{"formula": "otherwise H-covered Si(110)", "case": "band of the bend of H bonded to two Si (one mode per cell) at the reacting site after the step SiH2Cl* → SiH* + HCl(g) (at two bonded surface atoms (Si-SiH2Cl and Si-H)), 1.3 nm² cell", "xc": "PBEsol", "remark": "not checked against measurements; the product may have lower forms", "per-cell infrared absorption intensity for light polarized normal to the surface [km/mol]": 1.7}